Li₂SbOF₅ (P3₁), +1.6% (0001) biaxial strain, out-of-plane dimension fixed by DFT-PBE -> E(ε) − E(0) 0.384 meV per atom, average in-plane stress (tensile positive) 1.135 GPa
HfMoN2 (P-6m2), +1% biaxial strain in the (0001) plane by DFT-PBEsol -> cell volume per atom 10.7 Å³/atom